Simulation summary

Task: estimate the r2SCAN molecular dynamics result for one impact of a neutral 50 eV Ar atom on bromine-terminated silicon (100) in the 2×1 reconstruction (one Br at each end of every dimer) (incident along the normal, aimed at a point 0.1 Å from the highest Si atom, on a line that passes 0.77 Å from Br 2.1 Å above the top and 0.10 Å from Si at the top, slab at 0 K, depths below the host's highest atom, negative above it) (remark: one trajectory, not a mean).
Answer: instantaneous separation r between the projectile and its nearest neighbour at 24.8 fs 1.73 Å, instantaneous separation r between the projectile and its nearest neighbour at 31.5 fs 2.17 Å, instantaneous separation r between the projectile and its nearest neighbour at 56.5 fs 2.63 Å, instantaneous separation r between the projectile and its nearest neighbour at 83.8 fs 2.71 Å, instantaneous separation r between the projectile and its nearest neighbour at 118.8 fs 2.78 Å and instantaneous separation r between the projectile and its nearest neighbour at 148.8 fs 4.06 Å